When LiAmTi₂O₆ (space group Pmc2₁) is calculated with r2SCAN shifted to the HSE06 gap, the refractive index along the a axis at 589 nm is 2.22, the index of refraction along b at a wavelength of 589 nm is 2.29 and the index of refraction for c-polarized light (589 nm) is 2.20.

When LaMgSi (space group Pnma) is calculated with DFT-r2SCAN, the average imaginary part of the interband relative permittivity (800–2500 nm) is 21.